DFT results

crystal & space group & system & method & DOS within ~0.4 eV of E_F [states/eV per atom] \\
\hline
Zr₃S₃Se₂Te & P3m1, #156 & substitutional Sc impurity at the Zr site (next to 6 S), 1 in 12 & TM & 0.209 \\